According to GGA-PBEsol, the Ruddlesden–Popper (RP) compound Sr3Zr2O7 ((001) film at -2% biaxial strain, space group Cmc21, the ideal Ruddlesden-Popper cell's axes a ≤ b) (remark: not checked against measurements) has a mean Zr polar displacement along the a axis of 0.011 Å, an average Zr polar off-centering along b of 0.011 Å, an average polar displacement of Zr along c of 0.000 Å and a P_ion (formal charges) of 4.5 μC cm⁻².